free-standing HfO2 slab (parent phase: polar orthorhombic Pca21, orientation: (101), cation layers: 6), polar along c, both faces bare by r²SCAN on r²SCAN+rVV10 geometries (remark: not checked against measurements; it may have no barrier to the lower form; only metastable) -> vacuum level at the polarization's positive face minus that at its negative face -2.09 eV
free-standing ZrO2 slab (parent phase: polar orthorhombic Pca21, orientation: (001), cation layers: 12), polarization along c, 1 OH⁻ adsorbed on the positive surface and 1 H⁺ on the negative surface per 27 Å² cell by LDA on r²SCAN+rVV10 geometries (remark: not checked against measurements; sensitive to the arrangement of H) -> vacuum level at the polarization's positive face minus that at its negative face 0.30 eV
free-standing Hf0.5Zr0.5O2 slab (parent phase: polar orthorhombic Pca21, orientation: (011), cation layers: 8), polar axis c, Hf and Zr in alternate planes, with 1 × (O replaced by N on the positive face and H⁺ added on the negative face) per 37 Å² cell by HSE06 on r²SCAN+rVV10 geometries (remark: not checked against measurements; sensitive to the arrangement of H) -> vacuum level at the polarization's positive face minus that at its negative face 0.33 eV